Calculated properties

We ran PBE+D3(BJ) on the (111) cuprite-type silver oxide surface (d_slab = 10.9 Å) (remark: doubtful: it includes the strain energy of another functional's geometry) and found that its surface energy σ is 0.74 J/m^2.
When the (010) Co₂AgCu surface [No. 8] (d_slab = 7.7 Å) is calculated with EAM (force field), the surface energy σ is 1.61 J/m^2.